DFT results

When the reaction Hf(MeCp)2(NH3)* → Hf(MeCp)(NH3)* + (MeCp)* on Hf/N-terminated HfN(100) is calculated with rev-vdW-DF2 (remark: this method missed its lab check), the forward activation barrier from the adsorbed reactant is 0.60 eV.

We ran optB88-vdW//rev-vdW-DF2 on the reaction NH3* → NH2* + H* on Rh(211) precovered with 1.7 (Cp) per nm² (1.78 nm² cell) (remark: the same calculation in rev-vdW-DF2 missed its lab check on clean surfaces' barriers; the search may have missed a lower arrangement of the layer) and found that its forward activation barrier from the adsorbed reactant is 0.87 eV and its transition-state energy relative to the separately adsorbed products is 1.34 eV.

We ran r2SCAN+rVV10//rev-vdW-DF2 on CH₃CHCHC(CH₃)O(a) → CH₃CCHC(CH₃)O(a) + H(a) on RuAl(110)-Al/Ru (remark: the same calculation in rev-vdW-DF2 missed its lab check; the slab's lower magnetic state isn't used) and found that its forward activation barrier from the adsorbed reactant is 0.45 eV and its ETS − E(gas-phase reactant) is -2.24 eV.

We ran r2SCAN+rVV10//rev-vdW-DF2 on the bond scission of adsorbed Al(CH₃)I₂ that gives Al(CH₃)I* and I* on molybdenum (110) (remark: the same calculation in rev-vdW-DF2 missed its lab check; a bond is so stretched that an adsorbate may be little more than its pieces; a pose with a barely broken bond is lower) and found that its forward activation barrier from the adsorbed reactant is 0.21 eV.

We ran RPBE//rev-vdW-DF2 on the reaction Mo(CH3C(CH2)(CH3)N)((CH3)3CN)(N(CH3)2)2* → Mo((CH3)3CN)(N(CH3)2)2* + CH3C(CH2)(CH3)N* on Mo/Si-terminated tetragonal MoSi2(110) (remark: the barrier may be too low, as DFT didn't follow the whole path) and found that its forward activation barrier from the adsorbed reactant is 0.13 eV.

We ran optB88-vdW//rev-vdW-DF2 on the reaction Pt(Cp)* → Pt* + (Cp)* on Pt(111) (remark: the same calculation in rev-vdW-DF2 missed its lab check) and found that its forward activation barrier from the adsorbed reactant is 0.61 eV.

When the conversion of the adsorbed copper complex Cu(dmap)2 into Cu(CH₃N(CH₃)CH₂CH(CH₂)O)(dmap)* + H* on Al-terminated θ-CuAl₂(001) bearing 5.5 C₂H₅ per nm² (1.83 nm² cell, dmap: 1-dimethylamino-2-propoxide) is calculated with rev-vdW-DF2 (remark: this method missed its lab check on clean surfaces' barriers; the surface itself rearranges; the layer rearranges into a higher form than its reference, and a lower one may exist; an adsorbed state may be short-lived; it may split as it lands), the forward activation barrier from the adsorbed reactant is 1.52 eV.

When the reaction Ru(cymene)(tmm)* → Ru(CH2C(CH)CH2)(cymene)* + H* on Ru(0001) precovered with 1.9 tmm per nm² (1.59 nm² cell, cymene: p-cymene, tmm: trimethylenemethane) is calculated with r2SCAN+rVV10//rev-vdW-DF2 (remark: the same calculation in rev-vdW-DF2 missed its lab check on clean surfaces' barriers; the barrier may be too low, as DFT didn't follow the whole path), the forward activation barrier from the adsorbed reactant is 0.22 eV.

We ran optB88-vdW//rev-vdW-DF2 on the Al(CH₃)₂–H bond-breaking step AlH(CH₃)₂* → Al(CH₃)₂* + H* on Al-terminated Al₃Ta(110) with 3.6 N(CH₃)₂ nm⁻² preadsorbed (lateral cell area: 1.4 nm²) (remark: the same calculation in rev-vdW-DF2 missed its lab check on clean surfaces' barriers) and found that its forward activation barrier from the adsorbed reactant is 0.49 eV, its ETS − E(gas-phase reactant) is -0.53 eV and its ETS(covered) − ETS(clean), both relative to the gas phase is 0.67 eV.

When SiClOCH(CH₃)₂(ads) → CH₃CH(CH₃)O(ads) + SiCl(ads) on C54-TiSi₂(131), Si/Ti-terminated, Miller indices referred to axes a < b < c is calculated with rev-vdW-DF2 (remark: this method missed its lab check), the forward activation barrier from the adsorbed reactant is 0.42 eV.

When the reaction Ir(EtCp)(chd)* → Ir(EtCp)* + chd* on Ir(111) precovered with 3.7 NH per nm² (1.61 nm² cell, chd: 1,3-cyclohexadiene) is calculated with r2SCAN+rVV10//rev-vdW-DF2 (remark: the same calculation in rev-vdW-DF2 missed its lab check on clean surfaces' barriers; the layer has a lower arrangement that the search missed; the search may have missed a lower arrangement of the layer; DFT didn't follow the whole path), the forward activation barrier from the adsorbed reactant is 1.66 eV and the ETS − E(gas-phase reactant) is 0.50 eV.

When the reaction Ni(PF₃)₄* → Ni(PF₃)₃* + PF₃* on Al/Ni-terminated NiAl(110) precovered with 1.8 PF₃ per nm² (lateral cell area: 1.64 nm²) is calculated with RPBE//rev-vdW-DF2 (remark: the reactant is unbound in this method, so this means little), the forward activation barrier from the adsorbed reactant is 1.23 eV.